Calculated properties

Pt monomer on Pt(110) by RPBE (remark: the same calculation in r2SCAN+rVV10 missed its lab check on barriers) → hopping diffusion barrier E_hop along the lowest-barrier direction 0.925 eV, activation energy for surface diffusion by hopping, second-lowest-barrier direction 1.379 eV, Ea for exchange with a surface atom 0.744 eV
molybdenum adatom on magnesium (0001) by r²SCAN+rVV10 (remark: this method missed its lab check on barriers) → hopping diffusion barrier E_hop along the lowest-barrier direction 0.019 eV
single W adatom on a single pseudomorphic layer of Mo on Ru(0001) by DFT-PBEsol (remark: not checked against measurements; the added element's arrangement is assumed) → hopping diffusion barrier E_hop along the lowest-barrier direction 0.315 eV
molybdenum adatom on osmium (0001) by r²SCAN+rVV10 (remark: this method missed its lab check on barriers) → hopping diffusion barrier E_hop along the lowest-barrier direction 0.617 eV
a single H adatom on monolayer MoS2 by rev-vdW-DF2 (remark: the same calculation in r2SCAN+rVV10 missed its lab check on barriers) → hopping diffusion barrier E_hop along the lowest-barrier direction 0.322 eV
lone Ag atom adsorbed on H-covered Si(100)-2×1 (two H per dimer, one on each Si atom) by DFT-PBEsol (remark: the same calculation in r2SCAN+rVV10 missed its lab check on barriers; it lies within the top layers, so is no ordinary adatom) → hopping diffusion barrier E_hop along the lowest-barrier direction 0.254 eV, activation energy for surface diffusion by hopping, second-lowest-barrier direction 0.758 eV
a single Ti adatom on Ir(111) by r²SCAN+rVV10 (remark: this method missed its lab check on barriers) → hopping diffusion barrier E_hop along the lowest-barrier direction 0.431 eV
single Ru adatom on bare wurtzite ZnO(10-10) by DFT-PBEsol (remark: the same calculation in r2SCAN+rVV10 missed its lab check on barriers; a lower route may have been missed; the adatom is metastable, as it's lower once it enters or rearranges the surface; it may sink or react before it hops; assumes that the spin changes freely along the path; functionals disagree on its spin) → hopping diffusion barrier E_hop along the lowest-barrier direction 0.420 eV, activation energy for surface diffusion by hopping, second-lowest-barrier direction 1.267 eV
F/α-Al₂O₃(0001) (single adatom, clean surface) by HSE06//r²SCAN+rVV10 (remark: the same calculation in r2SCAN+rVV10 missed its lab check on barriers) → hopping diffusion barrier E_hop along the lowest-barrier direction 2.050 eV
gold adatom on tungsten (110) by r²SCAN+rVV10 (remark: this method missed its lab check on barriers) → hopping diffusion barrier E_hop along the lowest-barrier direction 0.259 eV
isolated Co atom on pristine W₂N(001) (tetragonal, prototype β-Mo₂N) by r²SCAN+rVV10 (remark: this method missed its lab check on barriers; the adatom is metastable, as it's lower once it enters or rearranges the surface; the slab's magnetism may be an artefact; the surface is metastable, as it has a lower form) → hopping diffusion barrier E_hop along the lowest-barrier direction 0.918 eV
tantalum adatom on copper (110) by r²SCAN+rVV10 (remark: this method missed its lab check on barriers; the adatom is metastable, as it's lower once it enters or rearranges the surface) → hopping diffusion barrier E_hop along the lowest-barrier direction 0.123 eV, activation energy for surface diffusion by hopping, second-lowest-barrier direction 2.238 eV, Ea for exchange with a surface atom 0.123 eV